Calculated properties

Task: estimate the DFT-LDA result for B7NAs6 [I-4m2, No. 119].
Answer: computed energy gap 0.43 eV

Q: What does HSE06 hybrid DFT give for K3BSb2 [C2/c, No. 15] (fixed K3BAs2 cell)?
A: The computed energy gap is 1.56 eV.